Relaxed structures from a DFT study of interstitial H near the interface of SiO2 on Ge(001)

They can include metastable forms and reference structures, such as a clean host or a free molecule. Learned potentials proposed many of the starting structures, and made any amorphous part.

A periodic cell (Ge96H5O71Si30, charge +1), relaxed in r2SCAN:
202
Lattice="11.3532 0 0 0 11.3532 0 -0.0758 -0.4005 28.642" pbc="T T T"
O 5.622 11.229 0.34
O 11.308 5.63 0.36
Ge 9.795 10.136 0.63
Ge 6.952 6.898 0.791
Ge 6.69 1.106 1.041
Ge 3.636 3.705 1.024
Ge 4.497 10.053 1.039
Ge 2.012 1.845 1.091
Ge 10.269 4.403 1.064
Ge 1.102 6.79 1.121
Ge 11.152 8.59 2.139
Ge 8.384 5.51 2.218
Ge 5.454 2.736 2.337
Ge 5.657 8.357 2.309
Ge 8.425 11.277 2.289
Ge 0.079 2.692 2.355
Ge 2.697 5.478 2.407
Ge 2.85 11.291 2.368
Ge 9.833 7.042 3.61
Ge 1.325 9.834 3.642
Ge 9.878 1.313 3.695
Ge 7 4.097 3.68
Ge 4.189 6.944 3.697
Ge 7.093 9.775 3.734
Ge 4.225 1.276 3.868
Ge 1.337 4.135 3.897
Ge 8.448 2.721 5.115
Ge 5.622 5.545 5.122
Ge 11.227 5.625 5.132
Ge 2.748 8.396 5.076
Ge 11.296 11.234 5.115
Ge 2.782 2.692 5.246
Ge 8.471 8.366 5.156
Ge 5.664 11.187 5.181
Ge 9.834 4.175 6.541
Ge 4.171 9.787 6.538
Ge 1.331 1.278 6.59
Ge 7.068 1.285 6.571
Ge 4.22 4.14 6.588
Ge 1.345 6.997 6.551
Ge 7.026 6.961 6.554
Ge 9.895 9.803 6.554
Ge 11.272 2.746 7.947
Ge 5.596 8.374 7.949
Ge 5.635 2.705 7.989
Ge 2.773 5.563 7.966
Ge 8.433 5.559 7.991
Ge 11.3 8.403 7.998
Ge 2.765 11.21 7.976
Ge 8.476 11.216 7.975
Ge 4.195 1.273 9.388
Ge 9.882 1.315 9.364
Ge 1.358 4.131 9.388
Ge 7.043 4.13 9.415
Ge 4.197 6.97 9.388
Ge 9.866 6.971 9.412
Ge 1.357 9.82 9.424
Ge 7.017 9.794 9.365
Ge 11.285 -0.072 10.802
Ge 2.776 2.69 10.806
Ge 8.468 2.692 10.8
Ge 5.609 5.547 10.809
Ge 11.302 5.545 10.816
Ge 2.799 8.398 10.799
Ge 8.425 8.402 10.81
Ge 5.611 11.2 10.801
Ge 7.05 1.256 12.198
Ge 4.213 4.099 12.214
Ge 9.899 4.081 12.222
Ge 1.387 6.991 12.198
Ge 7.006 6.98 12.241
Ge 9.824 9.887 12.188
Ge 1.356 1.295 12.269
Ge 4.196 9.8 12.255
Ge 11.3 8.5 13.505
Ge 5.654 2.653 13.608
Ge 2.808 5.536 13.595
Ge 8.451 5.511 13.566
Ge 2.753 -0.16 13.682
Ge 8.411 -0.115 13.709
Ge 11.296 2.691 13.722
Ge 5.579 8.381 13.71
Ge 9.925 6.993 14.809
Ge 4.191 1.277 15.043
Ge 7.084 4.068 15.006
Ge 1.348 4.218 15.07
Ge 4.144 6.953 15.116
Ge 1.347 9.762 15.116
Ge 9.85 1.274 15.172
Ge 6.985 9.791 15.153
Ge 0.381 6.184 16.2
Ge 3.054 3.011 16.308
Ge 5.496 5.306 16.347
Ge 8.706 8.459 16.279
Ge 8.799 3.069 16.439
Ge 2.236 7.855 16.36
Ge 5.542 -0.107 16.533
Ge 11.021 10.914 16.515
H 9.878 4.139 16.595
O 9.977 9.531 16.843
O 4.226 4.204 16.911
O 6.642 0.996 17.373
O 2.456 2.325 17.84
O 6.478 5.681 17.792
O 10.858 6.045 17.752
O 8.282 7.656 17.786
H 2.522 8.187 17.822
O 4.599 10.436 17.824
O 8.379 2.722 18.136
O 5.71 8.09 18.128
O 11.301 -0.008 18.221
Si 6.945 7.082 18.465
Si 7.048 1.944 18.622
O 1.277 4.504 18.723
Si 5.172 9.386 18.925
O 5.879 2.982 18.99
Si 2.22 3.265 19.13
Si 0.152 5.574 19.154
O 8.954 10.594 19.333
Si 10.558 10.73 19.53
O 3.565 3.917 19.711
O 6.409 10.002 19.738
O 0.823 6.856 19.883
O 11.064 9.237 19.883
O 7.283 1.107 19.979
O 4.052 8.89 19.962
O 10.399 4.881 20.091
O 7.269 7.014 20.074
Si 5.085 3.732 20.155
Si 7.639 10.907 20.208
O 1.581 2.411 20.346
O 5.608 5.207 20.476
O 10.862 0.349 20.788
Si 0.501 8.172 20.764
O 9.56 2.608 21.219
Si 6.892 5.864 21.161
Si 9.583 4.222 21.306
O 8.079 4.78 21.284
Si 3.402 8.387 21.343
O 1.861 8.866 21.311
O 3.385 6.761 21.464
O 5.157 2.966 21.585
O 7.878 10.636 21.778
Si 10.458 1.435 21.903
Si 1.622 2.899 21.893
O 1.678 4.547 21.854
O 11.066 7.66 22.096
Si 2.687 5.688 22.467
O 0.373 2.165 22.589
O 4.191 9.062 22.589
O 2.901 2.421 22.742
O 10.319 4.604 22.709
O 6.508 6.351 22.674
Si 4.269 3.264 22.907
O 9.68 0.669 23.103
Si 8.193 0.054 23.16
O 3.887 4.828 23.154
O 7.189 1.3 23.4
O 4.875 0.129 23.538
O 1.796 6.591 23.482
Si 0.389 7.408 23.551
Si 4.35 9.997 23.896
Si 5.801 1.259 24.215
O 5.098 2.708 24.163
Si 9.949 5.156 24.165
O 8.359 5.332 24.195
Si 7.078 6.297 24.195
O 0.618 8.854 24.224
O 7.967 10.354 24.366
O 10.722 6.536 24.455
O 7.535 7.786 24.586
O 2.907 10.197 24.583
O 5.482 9.375 24.892
Si 7.08 9.236 25.122
Si 1.625 9.524 25.277
O 10.266 4.118 25.398
O 6.17 5.684 25.42
O 6.098 0.97 25.796
O 8.329 2.373 26.043
O 2.191 8.35 26.239
O 0.793 10.608 26.166
Si 9.188 3.656 26.487
H 9.678 8.009 26.605
O 7.479 9.297 26.704
Si 6.89 1.995 26.754
Si 6.556 4.938 26.82
O 6.053 3.393 26.864
O 8.206 4.839 26.986
Si 8.647 8.522 27.533
Si 2.396 8.369 27.831
Si 0.776 10.878 27.765
O 9.976 3.117 27.908
H 10.02 2.147 27.979
O 1.61 0.88 28.059
O 5.961 5.697 28.123
O 7.296 1.413 28.195
H 3.889 3.64 28.221
O 3.901 8.793 28.219
O 1.992 6.918 28.383
O 10.678 -0.277 28.473
O 8.09 7.343 28.471
O 1.412 9.533 28.46

A periodic cell (Ge96H5O71Si30, charge -1), relaxed in r2SCAN:
202
Lattice="11.3532 0 0 0 11.3532 0 -0.0758 -0.4005 28.642" pbc="T T T"
O 11.315 5.852 0.354
O 5.658 11.244 0.397
Ge 9.811 10.097 0.673
Ge 6.879 6.877 0.811
H 10.135 1.763 0.897
Ge 10.273 4.514 0.863
Ge 6.705 1.142 1.092
Ge 1.938 1.851 1.086
Ge 3.591 3.7 1.091
Ge 4.498 10.092 1.064
Ge 1.179 6.822 1.204
Ge 11.08 2.492 1.907
Ge 8.409 5.517 2.176
Ge 11.195 8.607 2.192
Ge 5.607 8.353 2.33
Ge 8.45 11.296 2.33
Ge 2.842 -0.009 2.4
Ge 5.44 2.749 2.389
Ge 2.622 5.407 2.538
Ge 9.828 7.043 3.612
Ge 7.023 4.132 3.68
Ge 4.151 6.931 3.717
Ge 7.089 9.775 3.724
Ge 1.333 9.88 3.689
Ge 9.89 1.347 3.752
Ge 1.17 3.946 3.823
Ge 4.221 1.297 3.923
Ge 8.446 2.748 5.145
Ge 5.628 5.564 5.129
Ge 11.253 5.597 5.093
Ge 2.74 8.405 5.101
Ge 11.311 -0.072 5.166
Ge 2.765 2.74 5.25
Ge 8.484 8.382 5.154
Ge 5.674 11.19 5.191
Ge 9.838 4.216 6.55
Ge 1.32 6.995 6.545
Ge 1.365 1.309 6.624
Ge 7.065 1.304 6.584
Ge 4.228 4.15 6.594
Ge 7.036 6.982 6.558
Ge 4.173 9.8 6.552
Ge 9.898 9.823 6.563
Ge 11.274 2.773 7.949
Ge 5.637 2.723 8.002
Ge 2.772 5.58 7.957
Ge 8.435 5.582 8.004
Ge 5.603 8.389 7.955
Ge 11.298 8.415 8.003
Ge 2.776 11.225 7.998
Ge 8.479 11.237 7.982
Ge 4.203 1.292 9.403
Ge 9.889 1.338 9.365
Ge 7.048 4.146 9.423
Ge 1.361 4.154 9.39
Ge 4.197 6.983 9.385
Ge 9.864 6.994 9.423
Ge 1.357 9.834 9.429
Ge 7.02 9.813 9.37
Ge 5.617 -0.135 10.81
Ge 11.29 -0.05 10.803
Ge 2.775 2.71 10.809
Ge 8.478 2.712 10.804
Ge 5.61 5.563 10.809
Ge 11.303 5.565 10.819
Ge 2.804 8.414 10.799
Ge 8.426 8.425 10.817
Ge 7.059 1.275 12.2
Ge 4.214 4.117 12.213
Ge 9.905 4.099 12.225
Ge 1.391 7.011 12.196
Ge 7.006 6.997 12.241
Ge 9.827 9.912 12.19
Ge 1.359 1.315 12.272
Ge 4.198 9.816 12.257
Ge 11.308 8.525 13.5
Ge 5.661 2.672 13.604
Ge 8.454 5.529 13.564
Ge 2.807 5.555 13.591
Ge 2.757 -0.141 13.683
Ge 8.413 -0.095 13.715
Ge 11.299 2.71 13.725
Ge 5.58 8.397 13.709
Ge 9.935 7.013 14.798
Ge 4.2 1.294 15.04
Ge 7.086 4.087 15.006
Ge 1.349 4.238 15.067
Ge 4.141 6.973 15.111
Ge 1.349 9.786 15.121
Ge 9.853 1.295 15.174
Ge 6.984 9.804 15.154
Ge 0.39 6.207 16.192
Ge 3.057 3.03 16.291
Ge 5.486 5.322 16.334
Ge 8.714 8.475 16.266
Ge 8.801 3.088 16.44
Ge 2.24 7.878 16.358
Ge 5.543 -0.093 16.535
Ge 11.015 10.935 16.516
H 9.875 4.162 16.606
O 4.229 4.213 16.919
O 9.968 9.556 16.856
O 6.66 0.991 17.383
O 2.441 2.334 17.815
O 6.459 5.707 17.785
O 10.873 6.079 17.751
O 8.298 7.647 17.766
H 2.523 8.199 17.823
O 4.593 10.469 17.841
O 8.388 2.733 18.141
O 5.741 8.144 18.087
O 11.271 0.021 18.228
Si 6.947 7.107 18.439
Si 7.063 1.946 18.625
O 1.289 4.526 18.717
Si 5.172 9.403 18.922
O 5.887 2.979 18.989
Si 2.21 3.265 19.109
Si 0.16 5.593 19.148
O 8.939 10.559 19.357
Si 10.544 10.737 19.533
O 3.563 3.883 19.708
O 6.382 10.024 19.77
O 0.832 6.868 19.89
O 4.057 8.849 19.937
O 11.096 9.258 19.876
O 7.305 1.112 19.983
O 7.243 7.048 20.05
Si 5.087 3.734 20.147
O 10.393 4.893 20.062
Si 7.632 10.908 20.231
O 1.548 2.404 20.308
O 5.59 5.221 20.439
O 10.828 0.363 20.789
Si 0.519 8.191 20.769
Si 6.867 5.891 21.132
O 9.541 2.632 21.198
O 8.062 4.811 21.23
Si 9.566 4.248 21.281
Si 3.422 8.382 21.341
O 1.885 8.879 21.313
O 3.374 6.759 21.477
O 5.177 2.982 21.581
O 1.672 4.538 21.806
O 7.868 10.649 21.801
Si 10.43 1.461 21.896
Si 1.609 2.893 21.856
O 11.066 7.692 22.089
Si 2.664 5.671 22.457
O 0.36 2.179 22.565
O 6.46 6.399 22.626
O 4.247 9.067 22.554
O 2.9 2.402 22.677
O 10.304 4.635 22.672
Si 4.26 3.25 22.892
O 9.661 0.705 23.101
O 3.86 4.808 23.14
Si 8.184 0.072 23.186
O 7.165 1.303 23.418
O 1.747 6.538 23.471
O 4.872 0.116 23.583
Si 0.355 7.383 23.553
Si 4.394 9.961 23.9
Si 9.879 5.15 24.138
O 8.289 5.32 24.077
O 5.06 2.695 24.158
Si 7.043 6.32 24.151
Si 5.789 1.262 24.26
O 0.648 8.797 24.252
O 10.64 6.546 24.418
O 7.994 10.365 24.386
O 7.583 7.787 24.531
O 2.95 10.08 24.583
O 5.533 9.34 24.876
Si 7.132 9.216 25.127
O 10.192 4.126 25.343
Si 1.68 9.422 25.311
O 6.089 5.752 25.352
O 6.09 1.012 25.834
O 8.288 2.458 26.083
O 0.88 10.532 26.169
O 2.238 8.244 26.274
Si 9.178 3.736 26.551
H 9.677 7.935 26.684
O 7.515 9.253 26.703
Si 6.868 2.079 26.786
O 5.994 3.463 26.827
Si 6.5 5.009 26.766
O 8.132 4.965 26.852
Si 8.648 8.484 27.597
Si 0.837 10.79 27.771
O 9.957 3.395 27.898
Si 2.497 8.328 27.868
O 1.703 0.766 28.065
O 5.9 5.77 28.07
O 7.195 1.514 28.244
O 3.981 8.871 28.184
H 3.89 3.662 28.302
O 10.715 10.902 28.396
O 2.201 6.902 28.529
O 8.033 7.352 28.543
O 1.471 9.451 28.477

A periodic cell (Ge96H5O71Si30, charge -1), relaxed in r2SCAN:
202
Lattice="11.3532 0 0 0 11.3532 0 -0.0758 -0.4005 28.642" pbc="T T T"
O 8.162 7.851 0.113
O 5.582 11.193 0.233
Ge 7.135 0.68 0.381
O 11.287 5.698 0.436
Ge 9.934 10.008 0.668
Ge 10.238 4.362 0.94
Ge 6.924 6.843 0.869
Ge 2.08 1.839 1.131
Ge 4.549 10.031 1.057
Ge 3.841 3.585 1.151
Ge 1.182 6.709 1.189
Ge 8.386 5.403 2.237
Ge 11.247 8.513 2.205
Ge 5.722 2.434 2.271
Ge 0.089 2.718 2.293
Ge 8.488 11.215 2.257
Ge 2.785 5.388 2.437
Ge 5.664 8.335 2.369
Ge 2.913 11.289 2.415
Ge 9.8 7.011 3.598
Ge 9.89 1.339 3.651
Ge 6.926 4.045 3.688
Ge 4.173 6.942 3.743
Ge 1.357 9.848 3.672
Ge 7.089 9.802 3.745
Ge 4.27 1.326 3.893
Ge 1.325 4.115 3.894
Ge 8.439 2.73 5.099
Ge 5.634 5.554 5.141
Ge 11.211 5.615 5.123
Ge 2.741 8.399 5.113
Ge 8.475 8.377 5.148
Ge 11.289 11.258 5.104
Ge 5.647 11.196 5.204
Ge 2.763 2.686 5.254
Ge 9.833 4.16 6.541
Ge 9.898 9.811 6.546
Ge 1.321 1.286 6.605
Ge 7.082 1.282 6.572
Ge 4.211 4.144 6.584
Ge 1.33 6.985 6.555
Ge 7.027 6.978 6.563
Ge 4.179 9.781 6.564
Ge 5.635 2.707 7.978
Ge 11.264 2.748 7.963
Ge 2.769 5.559 7.972
Ge 8.433 5.561 7.984
Ge 5.603 8.378 7.972
Ge 11.295 8.406 7.996
Ge 2.76 11.214 7.979
Ge 8.48 11.217 7.982
Ge 4.191 1.284 9.386
Ge 9.875 1.322 9.377
Ge 1.35 4.138 9.398
Ge 7.034 4.137 9.408
Ge 4.191 6.973 9.392
Ge 9.856 6.978 9.409
Ge 1.349 9.828 9.424
Ge 7.014 9.806 9.378
Ge 5.602 -0.138 10.807
Ge 11.28 -0.065 10.81
Ge 2.771 2.697 10.81
Ge 8.455 2.704 10.801
Ge 5.602 5.549 10.811
Ge 11.291 5.557 10.818
Ge 2.793 8.408 10.797
Ge 8.421 8.41 10.816
Ge 7.041 1.27 12.203
Ge 4.204 4.106 12.217
Ge 9.885 4.095 12.221
Ge 1.377 7.009 12.193
Ge 6.997 6.987 12.239
Ge 9.817 9.898 12.196
Ge 1.353 1.304 12.276
Ge 4.182 9.815 12.255
Ge 11.3 8.518 13.51
Ge 5.648 2.664 13.612
Ge 8.442 5.525 13.573
Ge 2.79 5.551 13.585
Ge 2.746 -0.147 13.699
Ge 8.399 -0.1 13.715
Ge 11.284 2.705 13.718
Ge 5.565 8.39 13.698
Ge 9.924 7.011 14.808
Ge 7.07 4.082 15.011
Ge 4.191 1.292 15.056
Ge 1.327 4.241 15.061
Ge 4.12 6.972 15.1
Ge 1.331 9.784 15.139
Ge 6.96 9.799 15.145
Ge 9.839 1.296 15.175
Ge 0.369 6.204 16.213
Ge 3.035 3.035 16.285
Ge 5.463 5.323 16.324
Ge 8.696 8.484 16.256
Ge 8.788 3.089 16.445
Ge 2.227 7.871 16.367
Ge 5.54 -0.099 16.548
Ge 10.996 10.943 16.538
H 9.861 4.165 16.608
O 4.198 4.226 16.919
O 9.927 9.579 16.866
O 6.697 0.956 17.381
O 2.397 2.346 17.805
O 6.441 5.722 17.764
O 10.853 6.092 17.776
O 8.276 7.659 17.753
H 2.527 8.185 17.83
O 4.601 10.491 17.877
O 8.38 2.733 18.148
O 5.72 8.157 18.121
O 11.242 0.023 18.254
Si 6.931 7.114 18.432
Si 7.061 1.93 18.623
O 1.294 4.567 18.712
O 5.857 2.947 18.945
Si 5.167 9.42 18.96
Si 2.178 3.279 19.099
Si 0.152 5.611 19.171
O 8.926 10.56 19.417
Si 10.531 10.739 19.569
O 3.543 3.853 19.715
O 6.376 10.023 19.825
O 0.82 6.884 19.919
O 11.085 9.26 19.903
O 7.289 1.12 19.997
O 7.253 7.032 20.035
O 4.04 8.887 19.973
Si 5.079 3.716 20.111
O 10.409 4.896 20.103
O 1.474 2.442 20.289
Si 7.617 10.921 20.283
O 5.593 5.205 20.378
O 10.829 0.353 20.831
Si 0.507 8.201 20.805
Si 6.861 5.867 21.098
O 9.544 2.627 21.203
O 8.059 4.795 21.227
Si 9.565 4.242 21.307
O 1.87 8.892 21.349
Si 3.408 8.396 21.369
O 3.362 6.77 21.463
O 5.197 2.987 21.555
Si 1.582 2.918 21.838
O 1.642 4.562 21.813
Si 10.43 1.467 21.922
O 7.843 10.69 21.862
O 11.06 7.7 22.13
Si 2.652 5.689 22.451
O 0.36 2.192 22.582
O 2.898 2.409 22.601
O 6.433 6.361 22.586
O 4.227 9.048 22.605
O 10.274 4.606 22.721
Si 4.249 3.26 22.841
O 9.653 0.741 23.14
O 3.852 4.814 23.106
Si 8.17 0.124 23.24
O 7.151 1.356 23.461
O 1.763 6.566 23.481
O 4.885 0.103 23.583
Si 0.362 7.394 23.59
Si 4.391 9.96 23.938
O 5.01 2.704 24.121
O 8.286 5.371 24.107
Si 7.069 6.408 24.083
Si 9.871 5.145 24.187
Si 5.751 1.285 24.261
O 7.633 7.903 24.273
O 0.637 8.815 24.293
O 10.674 6.521 24.454
O 7.981 10.46 24.479
O 2.944 10.124 24.619
O 5.546 9.347 24.91
Si 7.159 9.208 25.092
Si 1.669 9.462 25.346
O 10.137 4.127 25.416
O 6.143 6.007 25.364
O 5.979 1.107 25.856
O 8.168 2.511 26.14
O 0.857 10.552 26.232
O 2.252 8.28 26.279
O 5.874 3.681 26.622
Si 9.115 3.74 26.623
O 7.578 9.021 26.645
Si 6.49 5.174 26.738
H 9.688 7.652 26.733
Si 6.676 2.27 26.755
O 8.116 5.014 26.915
Si 8.731 8.367 27.605
Si 0.867 10.832 27.84
H 7.907 -0.276 27.857
Si 2.458 8.285 27.881
O 9.856 3.284 27.97
O 1.725 0.819 28.103
O 5.924 5.896 28.073
O 6.732 1.904 28.317
H 3.925 3.625 28.34
O 3.962 8.673 28.284
O 2.013 6.843 28.406
O 1.511 9.473 28.5
O 10.795 -0.368 28.584

A periodic cell (Ge96H5O71Si30, charge -1), relaxed in r2SCAN:
202
Lattice="11.3532 0 0 0 11.3532 0 -0.0758 -0.4005 28.642" pbc="T T T"
O 8.175 7.929 0.018
O 11.264 5.714 0.407
O 5.558 11.23 0.377
O 11.035 0.157 0.574
Ge 6.941 6.949 0.803
Ge 9.881 10.204 0.816
Ge 10.214 4.388 0.928
Ge 1.793 1.797 1.021
Ge 3.502 3.63 1.018
Ge 4.375 10.088 1.039
Ge 6.62 1.114 1.073
Ge 1.076 6.806 1.178
Ge 8.363 5.484 2.175
Ge 11.096 8.544 2.231
Ge 5.352 2.73 2.349
Ge 11.324 2.737 2.335
Ge 5.556 8.364 2.285
Ge 2.721 11.318 2.348
Ge 8.334 11.266 2.339
Ge 2.64 5.44 2.422
Ge 6.937 4.111 3.648
Ge 9.757 6.998 3.634
Ge 9.807 1.335 3.684
Ge 4.125 6.933 3.69
Ge 1.264 9.834 3.665
Ge 6.985 9.77 3.742
Ge 4.123 1.265 3.862
Ge 1.252 4.118 3.898
Ge 8.381 2.734 5.103
Ge 5.573 5.55 5.111
Ge 11.163 5.609 5.148
Ge 2.695 8.396 5.079
Ge 8.399 8.363 5.144
Ge 11.228 11.252 5.109
Ge 2.708 2.695 5.245
Ge 5.572 11.187 5.184
Ge 1.287 6.995 6.545
Ge 9.83 9.807 6.535
Ge 1.271 1.277 6.594
Ge 7.001 1.291 6.552
Ge 4.166 4.14 6.572
Ge 9.773 4.166 6.551
Ge 6.973 6.96 6.554
Ge 4.11 9.779 6.551
Ge 5.582 2.711 7.978
Ge 11.218 2.743 7.95
Ge 2.726 5.565 7.955
Ge 8.383 5.561 7.992
Ge 5.55 8.375 7.95
Ge 11.244 8.411 7.985
Ge 2.707 11.209 7.976
Ge 8.418 11.223 7.957
Ge 4.15 1.274 9.377
Ge 9.833 1.309 9.358
Ge 1.315 4.132 9.378
Ge 6.996 4.128 9.409
Ge 4.155 6.967 9.38
Ge 9.822 6.975 9.402
Ge 1.305 9.819 9.419
Ge 6.974 9.799 9.358
Ge 5.571 -0.145 10.793
Ge 11.244 -0.07 10.799
Ge 2.74 2.696 10.795
Ge 8.429 2.693 10.792
Ge 5.572 5.551 10.805
Ge 11.265 5.55 10.804
Ge 2.762 8.399 10.787
Ge 8.389 8.411 10.8
Ge 7.017 1.258 12.193
Ge 4.182 4.099 12.205
Ge 9.868 4.081 12.207
Ge 1.36 6.99 12.183
Ge 6.977 6.985 12.23
Ge 4.162 9.801 12.243
Ge 9.792 9.885 12.183
Ge 1.33 1.298 12.258
Ge 11.284 8.502 13.488
Ge 5.634 2.666 13.602
Ge 2.778 5.537 13.584
Ge 8.432 5.519 13.552
Ge 2.731 -0.153 13.675
Ge 8.38 -0.117 13.701
Ge 11.275 2.697 13.706
Ge 5.553 8.388 13.697
Ge 9.928 6.986 14.791
Ge 4.183 1.279 15.033
Ge 7.068 4.085 15.001
Ge 9.833 1.273 15.147
Ge 1.327 4.218 15.066
Ge 4.12 6.958 15.096
Ge 1.323 9.767 15.104
Ge 6.964 9.785 15.151
Ge 0.38 6.189 16.204
Ge 8.7 8.443 16.245
Ge 3.043 3.01 16.289
Ge 5.471 5.321 16.336
Ge 2.225 7.867 16.345
Ge 8.804 3.081 16.405
Ge 5.553 -0.083 16.53
H 9.883 4.155 16.542
Ge 10.99 10.911 16.501
O 9.933 9.54 16.844
O 4.223 4.194 16.889
O 6.677 1.003 17.366
O 8.326 7.546 17.716
O 2.477 2.337 17.837
O 6.392 5.706 17.816
O 10.909 6.066 17.782
H 2.519 8.201 17.804
O 4.611 10.484 17.837
O 5.824 8.194 18.035
O 8.426 2.732 18.11
O 11.269 -0.005 18.202
Si 6.959 7.096 18.43
Si 7.111 1.941 18.616
O 1.373 4.556 18.717
Si 5.21 9.411 18.902
O 5.95 2.977 19.01
Si 2.286 3.293 19.123
Si 0.246 5.616 19.172
O 8.983 10.485 19.392
Si 10.585 10.726 19.541
O 3.647 3.916 19.699
O 6.395 10.044 19.778
O 0.926 6.905 19.879
O 4.088 8.791 19.864
O 11.2 9.284 19.918
O 7.394 1.098 19.956
O 7.257 7.067 20.04
O 10.52 4.915 20.128
Si 5.157 3.73 20.176
Si 7.672 10.89 20.241
O 1.633 2.438 20.327
O 5.687 5.196 20.511
O 10.864 0.408 20.747
Si 0.621 8.203 20.802
O 9.591 2.667 21.208
Si 6.953 5.922 21.163
Si 9.665 4.279 21.333
O 8.184 4.89 21.258
Si 3.53 8.365 21.319
O 1.995 8.875 21.35
O 3.466 6.746 21.486
O 5.209 2.949 21.594
O 1.746 4.558 21.839
O 7.89 10.655 21.815
Si 10.483 1.484 21.881
Si 1.671 2.914 21.88
O 11.162 7.673 22.104
O 4.477 9.06 22.433
Si 2.744 5.688 22.491
O 0.414 2.188 22.556
O 2.944 2.412 22.719
O 10.398 4.605 22.742
O 6.582 6.441 22.661
Si 4.314 3.245 22.917
O 9.725 0.709 23.075
Si 8.254 0.076 23.192
O 3.938 4.809 23.164
O 7.24 1.304 23.454
O 1.844 6.58 23.495
O 4.962 0.092 23.577
Si 0.439 7.414 23.591
Si 4.545 9.901 23.826
O 8.393 5.303 24.125
O 5.122 2.682 24.172
Si 9.986 5.138 24.208
Si 7.168 6.33 24.184
Si 5.849 1.246 24.27
O 0.664 8.855 24.253
O 3.077 9.888 24.415
O 8.118 10.363 24.388
O 10.751 6.535 24.457
O 7.745 7.774 24.595
O 5.679 9.307 24.829
Si 7.269 9.216 25.142
Si 1.783 9.463 25.267
O 10.273 4.123 25.439
O 6.199 5.753 25.368
O 6.124 1.011 25.852
O 8.316 2.453 26.101
O 1.276 10.691 26.12
O 2.219 8.204 26.205
Si 9.235 3.693 26.613
O 7.632 9.306 26.722
Si 6.894 2.079 26.802
Si 6.585 5.02 26.788
H 9.787 7.954 26.799
O 6.047 3.483 26.865
O 8.216 4.943 26.935
H 10.52 10.85 26.975
Si 8.777 8.604 27.661
Si 0.505 10.888 27.654
Si 2.258 8.378 27.806
O 1.428 0.893 28.004
O 9.939 3.234 27.983
O 5.989 5.839 28.057
O 3.73 8.937 28.199
O 7.19 1.49 28.262
H 3.865 3.674 28.271
O 1.117 9.425 28.294
O 2.011 6.931 28.475
